Simulation summary

| Compound | Symmetry | Functional | Total magnetic moment per atom [μ_B/atom] |
|---|---|---|---|
| Pb2ZrTiO6 | P4mm | HSE06 hybrid DFT | 0.0 |